{"formula": "monoclinic NbYO₄", "sg": "#13", "case": "-1.2% [100] uniaxial strain", "xc": "DFT-HSE06", "longest O–neighbour distance in the first coordination sphere [Å]": 1.953, "strain averaged over the two transverse directions [%]": 0.378}
{"formula": "monoclinic Ga₂AlAg₃O₆", "sg": "#12", "case": "+2% [001] uniaxial strain", "xc": "DFT-r2SCAN", "longest O–neighbour distance in the first coordination sphere [Å]": 2.122, "strain averaged over the two transverse directions [%]": -0.777}
{"formula": "monoclinic ZnMg₃O₄", "sg": "#12", "case": "under biaxial strain of -1.5% in the (100) plane", "xc": "DFT-r2SCAN", "longest O–neighbour distance in the first coordination sphere [Å]": 2.123, "strain along the (100) plane normal [%]": 0.680}
{"formula": "orthorhombic LuLaO₃", "case": "+1% [100] uniaxial strain", "xc": "DFT-r2SCAN", "longest O–neighbour distance in the first coordination sphere [Å]": 2.538, "strain averaged over the two transverse directions [%]": -0.314}
{"formula": "orthorhombic ZrGeO₄", "sg": "#65", "case": "under biaxial strain of +1.5% in the (001) plane", "xc": "DFT-HSE06", "longest O–neighbour distance in the first coordination sphere [Å]": 2.153, "strain along the (001) plane normal [%]": -0.929}
{"formula": "orthorhombic MoWO₄", "sg": "#65", "case": "-0.75% [001] uniaxial strain", "xc": "DFT-r2SCAN", "longest O–neighbour distance in the first coordination sphere [Å]": 2.048, "strain averaged over the two transverse directions [%]": 0.159}
{"formula": "monoclinic ZnTeO₄", "sg": "#13", "case": "under biaxial strain of +1.2% in the (010) plane", "xc": "DFT-HSE06", "longest O–neighbour distance in the first coordination sphere [Å]": 2.223, "strain along the (010) plane normal [%]": -1.102}
{"formula": "monoclinic C₄O₆", "sg": "#14", "case": "at 2 GPa", "xc": "r2SCAN+D3(BJ)", "longest O–neighbour distance in the first coordination sphere [Å]": 1.385, "volumetric strain [%]": -9.219}
{"formula": "θ-Al2O3", "sg": "C2/m", "case": "at 4.5 GPa", "xc": "DFT-r2SCAN", "longest O–neighbour distance in the first coordination sphere [Å]": 1.980, "volumetric strain [%]": -2.077}
{"formula": "monoclinic CO₂", "sg": "#5", "case": "under biaxial strain of -3% in the (001) plane", "xc": "DFT-r2SCAN", "longest O–neighbour distance in the first coordination sphere [Å]": 1.407, "strain along the (001) plane normal [%]": 2.058}
{"formula": "orthorhombic TiGeO₄", "sg": "#65", "case": "-0.75% [001] uniaxial strain", "xc": "DFT-r2SCAN", "longest O–neighbour distance in the first coordination sphere [Å]": 1.994, "strain averaged over the two transverse directions [%]": 0.242}
{"formula": "monoclinic ZnAg₂SiO₄", "sg": "#7", "case": "under biaxial strain of +3% in the (001) plane", "xc": "DFT-HSE06", "longest O–neighbour distance in the first coordination sphere [Å]": 1.648, "strain along the (001) plane normal [%]": -3.421}
{"formula": "orthorhombic Cd₂BeO₃", "sg": "#44", "case": "under biaxial strain of -1.6% in the (001) plane", "xc": "DFT-HSE06", "longest O–neighbour distance in the first coordination sphere [Å]": 1.805, "strain along the (001) plane normal [%]": 1.998}
{"formula": "monoclinic HfCd₂O₄", "sg": "#12", "xc": "DFT-HSE06", "remark": "doubtful: two programs disagree under PBEsol", "longest O–neighbour distance in the first coordination sphere [Å]": 2.267}
{"formula": "orthorhombic Ca₃GeO", "sg": "#74", "case": "under biaxial strain of +1.5% in the (001) plane", "xc": "DFT-HSE06", "longest O–neighbour distance in the first coordination sphere [Å]": 2.403, "strain along the (001) plane normal [%]": -0.624}
{"formula": "triclinic Zr₄YO₉", "sg": "#1", "case": "at 7.5 GPa", "xc": "DFT-r2SCAN", "longest O–neighbour distance in the first coordination sphere [Å]": 2.696, "volumetric strain [%]": -3.448}
{"formula": "Sr2SnO4", "sg": "Cmce", "case": "-3% biaxial strain in the (100) plane", "xc": "DFT-HSE06", "longest O–neighbour distance in the first coordination sphere [Å]": 2.043, "strain along the (100) plane normal [%]": 2.514}
{"formula": "orthorhombic SrO₂", "sg": "#71", "case": "-1% [100] uniaxial strain", "xc": "DFT-HSE06", "longest O–neighbour distance in the first coordination sphere [Å]": 1.479, "strain averaged over the two transverse directions [%]": 0.371}
{"formula": "Ca2MgO3", "sg": "Immm", "case": "at 3 GPa", "xc": "DFT-r2SCAN", "longest O–neighbour distance in the first coordination sphere [Å]": 2.396, "volumetric strain [%]": -2.230}
{"formula": "baddeleyite-type HfO₂", "case": "+3% uniaxial deformation along [001], cell otherwise fixed", "xc": "DFT-r2SCAN", "longest O–neighbour distance in the first coordination sphere [Å]": 2.288}
{"formula": "triclinic Al₂AgCuC₂O₂Cl₈", "sg": "#1", "case": "+0.75% [010] uniaxial strain", "xc": "r2SCAN+D3(BJ)", "longest O–neighbour distance in the first coordination sphere [Å]": 1.131, "strain averaged over the two transverse directions [%]": -0.185}
{"formula": "monoclinic NbCuO₃", "sg": "#12", "case": "under biaxial strain of +3% in the (100) plane", "xc": "DFT-r2SCAN", "longest O–neighbour distance in the first coordination sphere [Å]": 2.074, "strain along the (100) plane normal [%]": -1.312}
{"formula": "Ba2WO5", "sg": "Pnma", "xc": "DFT-r2SCAN", "longest O–neighbour distance in the first coordination sphere [Å]": 2.092}
{"formula": "orthorhombic Lu₃LaO₆", "sg": "#31", "xc": "DFT-r2SCAN", "longest O–neighbour distance in the first coordination sphere [Å]": 2.961}